evGW@r²SCAN predicts that Ba3Sc2O6 (I4/mmm, No. 139) has a theoretical energy band gap of 3.65 eV.
revPBE0 gives Zn5S4Se (R3m) a theoretical energy band gap of 3.37 eV.
PBEsol+DMFT gives CdGdNiGe2 (F222, No. 22) (remark: 4f levels left out) a theoretical energy band gap of 0.00 eV.
WC predicts that orthorhombic LaYO3 (Pnma) (+2.4% biaxial strain in the (001) plane) has a theoretical energy band gap of 4.34 eV.
HSE06 hybrid DFT predicts that Al2GeS (I-42d, No. 122) ((110) in-plane biaxial strain of -0.5%) has a theoretical energy band gap of 1.75 eV.
HSE06 hybrid DFT gives La2Zn2AsSbO2 (P4mm, No. 99) ((001) in-plane biaxial strain of +2.4%) a theoretical energy band gap of 0.73 eV.
DFT (PBEsol) predicts that ordered Ti0.75Zr0.25C (P-6m2, No. 187) (at the lattice parameters of Hf3ZrC4) has a theoretical energy band gap of 0.00 eV.
DSH predicts that ordered ZnS0.6Te0.4 (C2, No. 5) has a theoretical energy band gap of 2.88 eV.